Sr₃Si₂As₄ (C2/c, monoclinic), (001)-oriented surface, film 9.3 angstroms in thickness; r²SCAN; E_surf 0.46 J/m²
HfZr₄Co₅ (P4/mmm, tetragonal), Na_Zr (site 1 of 2), substituted fraction x = 1/16; GGA-PBEsol; a-axis lattice constant 3.142 angstrom; c-axis lattice parameter 15.62 angstrom; mean dopant–neighbour distance over the 8 closest atoms 2.849 angstrom; volume change per atom -0.135 %